First-principles data

compound	symmetry	case	theory	surface energy [J/m2]
(111)-oriented orthorhombic MoN2Zr surface	Pnma, No. 62	-	r2SCAN	2.09
(100)-oriented orthorhombic HfN2Zn surface	Pna2_1, No. 33	-	r2SCAN	1.78
(100)-oriented cubic CoFe2Mn surface	F-43m, No. 216	-	r2SCAN	2.08
MoTc2Ge	P42/mmc	(112) surface	r2SCAN	1.95
(113)-oriented tetragonal Co5Ge2Mn surface	P4/mmm, No. 123	-	r2SCAN	2.04
(10-11)-oriented hexagonal GaS3Sc surface	P6_1, No. 169	-	r2SCAN	0.51
(120)-oriented orthorhombic HfIn2N4Zn surface	Pmn2_1, No. 31	-	r2SCAN+rVV10	1.72
Sc4ZrAu5	P4/m	(130) surface	r2SCAN	1.30
MgCdS2	R3m	(11-20) surface	r2SCAN+rVV10	0.61
(11-20)-oriented trigonal Ga3Pt2 surface	P-3m1, No. 164	-	r2SCAN	1.07
(10-1)-oriented monoclinic Be4MgS5 surface	P2_1, No. 4	-	r2SCAN+rVV10	0.71
VW3	Pm-3n	(310) surface	r2SCAN	3.46